First-principles data

purple plague (Fm3̄m), B trapped at a vacancy of Al, B coordination: 7 Al + 1 Au, one Au atom shifted from Au site to Al site by r²SCAN => shortest B-Al interatomic distance 2.30 Å, shortest B-Au interatomic distance 2.33 Å, d(B–V_Au) with the vacancy at the nearest ideal Au site 0.21 Å
interstitial B at the Σ3 (112)[1-10] symmetric tilt grain boundary in L12 Al3Sc, 0.61 solutes per nm² of boundary by r²SCAN => d_min(B-Al) 2.12 Å, d_min(B-Sc) 2.64 Å, expansion normal to the boundary relative to the clean boundary 0.05 Å